First-principles data

We ran PET-OMAD-S (machine-learned potential) on BaAlGaTe$_{4}$ in No. 111 and found that its bulk modulus is 24 GPa.

When Z-phase TaCrN in No. 129 is calculated with DFT-LDA, the bulk modulus is 344 GPa.

When Lu4S3O4 in Amm2 is calculated with r2SCAN+D3(BJ) (remark: without LO-TO splitting), the maximum zone-center phonon frequency (no LO-TO splitting) is 587 cm⁻¹.

When Rb$_{2}$FeBr$_{4}$ in No. 139 is calculated with r2SCAN+rVV10 (remark: not the ground state; doubtful: it includes the strain energy of another functional's geometry), the formation energy per atom is -1.63 eV per atom.

We ran GGA-PBEsol on Sc2Se in P63mc (on the lattice of Sc2S) and found that its density of electronic states g(E) within roughly 0.2 eV on either side of the Fermi level is 0.858 states/eV per atom.

We ran HSE06+BSE on KNaCs$_{2}$Se$_{2}$ in No. 99 and found that its median of the optical transition energies is 4.035 eV.

We ran r2SCAN meta-GGA on PbMg4Se5 in Imm2 (on the lattice of PbCd4Se5) and found that its calculated energy gap is 2.02 eV.

We ran mTASK on BaVNiP$_{2}$ in No. 119 ((110) plane strained biaxially by -0.8%) and found that its density of electronic states g(E) within roughly 0.2 eV on either side of the Fermi level is 0.309 states/eV per atom, its spin polarisation near the Fermi level is 17.36 % and its maximum site-projected spin moment is 1.778 μB.